Simulation summary

Calculations on BaCoSeSO8 in Cm with WC (remark: doubtful: it includes the strain energy of another functional's geometry) yield an excess enthalpy over a mechanical mixture of C2/m BaCoS2O8 and C2/m BaCoSe2O8 of 3.796 meV per atom.